Calculated properties

PET-OMat-S (machine-learned potential) gives Au1 Co1 Rh6 (P4/mmm) (remark: not the ground state) a bulk modulus B of 202 GPa.